First-principles data

crystal	symmetry	case	theory	calculated widest gap near the Fermi level [eV]	calculated gap between filled and empty levels [eV]
Cs2SnCl4Br2	I4/mmm, No. 139	neutral Cl self-interstitial (Cl_{i}), 36-atom host supercell	evGW0@r²SCAN	3.326	3.326
CdZn2Se3	I-4m2, No. 119	neutral vacancy on the Zn sublattice (VZn), 30-atom host supercell	HSE06 hybrid DFT	1.978	0.000
CsCdBiBr6	P312, No. 149	-	DFT (PBEsol)	3.506	3.506
Rb2K2OBr2	I4/mmm, No. 139	-	SCAN0	3.000	3.000